Computed values

At the r2SCAN meta-GGA level, WRh3Ir2 [Pmmn] shows a mean Bader basin volume (W) of 12.5 Å³, a mean Bader basin volume (Rh) of 13.7 Å³ and a mean Bader basin volume (Ir) of 15.6 Å³.
At the r2SCAN meta-GGA level, RbBa(CO3)F [P-6m2] shows a distance to the next valence band of 1.00 eV.
At the r2SCAN meta-GGA level, Sc6Ni2Ag [Immm] shows a formation energy of -0.28 eV/atom.
At the r2SCAN meta-GGA level, Ga3ZnY4 [P4/mmm] shows an electrons per atom (filled shells, Y 4d) of 2.2, a band centre from the Fermi level (filled shells, Y 4d) of -2.05 eV, an electrons per atom (filled shells, Zn 3d) of 9.9, a band centre from the Fermi level (filled shells, Zn 3d) of -7.34 eV, an electrons per atom (filled shells, Ga 4s) of 1.2 and a band centre from the Fermi level (filled shells, Ga 4s) of -6.39 eV.